First-principles data

MgPd2Cd in Fm-3m, on the lattice of MgPd2Cu; HSE; DOS within ~0.2 eV of E_F 0.315 states/eV per atom; mean magnitude of the group velocity on the Fermi surface 9.636 10⁵ m/s
Ba2Ti3O8 in C2/m; r²SCAN; ΔE_f -3.33 eV per atom